First-principles data

formula & symmetry & case & theory & remark & result \\
\hline
celestine (SrSO4) & Pnma & (001) surface, 10.3 Å film & DFT-HSE06 & - & average nearest-neighbor distance 1.646 Å; separation of the film's two opposite outermost atomic planes 9.742 Å; minimum distance between any two atoms 1.441 Å \\
trigonal GaTaHfC (11$\bar{2}$0) & P$\bar{3}$m1 & film 7.9 angstroms in thickness & HSE12s & doubtful: it includes the strain energy of another functional's geometry & γ$_{surf}$ 2.65 J/m2 \\
tetragonal InZr$_{2}$ScN & P4/mmm & neutral zirconium vacancy defect, 30-site supercell, all Δμ = 0 relative to the elemental phases & DFT-PBEsol & - & formation enthalpy 1.77 eV \\
rhombohedral Sc$_{2}$Ge$_{3}$S$_{3}$Te$_{3}$ & R3m & lead replacing scandium (3-fold site), substitution level 1/6 & rVV10 & - & lattice constant a 4.004 Å; lattice parameter c 62.77 Å; mean dopant–neighbour distance over the 3 closest atoms 2.847 Å; volume change per atom 1.708 % \\